## Cd5ZnS5Se in No. 156
HSE06@PBE results
calculated minimum direct band gap: 1.545 eV